DFT results

a single Ru adatom on Mo(110) with Ga in a quarter of its top layer by PBEsol (remark: not checked against measurements; the added element's arrangement is assumed) → hopping diffusion barrier in the easiest direction 1.017 eV, barrier for exchange with a surface atom 0.816 eV